Computed values

r2SCAN gives fluorine in an interstitial position complexed with fluorine in an interstitial position in diamond-cubic Ge (at the measured lattice, charge 0) (remark: such values missed their lab check; one k-point can split like atoms by about 0.3 eV) an initial-state Ge 2p core-level binding-energy shift relative to the perfect crystal, averaged over 2 atoms 1.7 Å from the defect center of 0.58 eV, an initial-state Ge 2p core-level binding-energy shift relative to the perfect crystal, averaged over 4 atoms 3.1 Å from the defect center of -0.05 eV, an initial-state Ge 2p core-level binding-energy shift relative to the perfect crystal, averaged over 2 atoms 3.4 Å from the defect center of -0.27 eV, an initial-state Ge 2p core-level binding-energy shift relative to the perfect crystal, averaged over 4 atoms 4.1 Å from the defect center of 0.06 eV, an initial-state Ge 2p core-level binding-energy shift relative to the perfect crystal, averaged over 2 atoms 4.2 Å from the defect center of 0.01 eV and an initial-state Ge 2p core-level binding-energy shift relative to the perfect crystal, averaged over 2 atoms 5.3 Å from the defect center of -0.17 eV.